Simulation summary

[TASK] titanium orthosilicate (TiSiO4) (I41md, #109) (remark: doubtful): CBM effective mass = 3.25 m0
[GGA-PBEsol] NbRuRhPt (Pmmm, #47), neutral Rh monovacancy, calculated in a cell of 32 atoms: electronic density of states near the Fermi level (within about 0.4 eV) = 0.672 states/eV per atom
[r2SCAN meta-GGA] ScPd2Ni (P4/mmm, #123), neutral antisite Ni on the Sc sublattice, 32-site supercell, all Δμ = 0 relative to the elemental phases (remark: doubtful: it includes the strain energy of another functional's geometry): defect formation energy = 3.11 eV
[r2SCAN+rVV10] MnGeCl4 (C2/m), neutral Ge-on-Mn antisite, 36-atom cell: total magnetic moment per cell = 25 μ_B, largest local magnetic moment (spin contribution) = 4.532 μ_B
[r2SCAN meta-GGA] Ra2LuMoO6 (Fm-3m, #225), (110) surface, 11.8 Å slab: computed E_gap = 0.00 eV
[r2SCAN meta-GGA] Zr8Al4CN3 (P-3m1), Si substituting for Al (site 2 of 2), 1 in 12: electronic density of states near the Fermi level (within about 0.4 eV) = 0.358 states/eV per atom
[v2-sregTM] InGa2Al2As5 (Cm): electronic density of states near the Fermi level (within about 0.4 eV) = 0.450 states/eV per atom
[PBEsol+DMFT] ScNi7 (P-6m2, #187), neutral Ni monovacancy (site 1 of 3), calculated in a cell of 24 atoms: largest persistent d-electron local moment in the paramagnet = 0.233 μ_B, maximum short-time (τ = 0) d-shell moment = 1.047 μ_B
[r2SCAN meta-GGA] orthorhombic barium metatitanate, Te dopant on a Ti site, 1 of 6 replaced: substitutional energy = 7.83 eV
[GGA-PBEsol] CdCN2 (R-3m), (10-10) surface, 4.1 Å film: surface formation energy = 0.92 J/m2
[HSEsol] TiNbZn2 (P4/mmm, #123): electronic density of states near the Fermi level (within about 0.4 eV) = 0.480 states/eV per atom
[GGA-PBEsol] Ca2BiAs (P4/mmm, #123), Pb dopant on a Bi site, 1 of 8 replaced: substitutional energy = 0.38 eV
[HISS] ZnInGaSe3Te (P1, #1), neutral antisite Te on the Se sublattice (site 3 of 3), calculated in a cell of 35 atoms: computed largest gap near E_F = 2.262 eV, computed E_gap (HOMO-LUMO) = 2.262 eV
[HISS+SOC] BiGaO3 (P21/c, #14), (001) surface, 3.8 Å slab: computed E_gap = 5.00 eV
[MACE-MPA-0 (machine-learned potential)] ScAsTe (Pnma), (010) surface, 7.8 Å film: surface formation energy = 0.67 J/m2
[GGA-PBEsol] plutonium(III) oxyfluoride (PuOF) (P4/nmm, #129), (100) surface, 9.8 Å slab: surface formation energy = 0.91 J/m2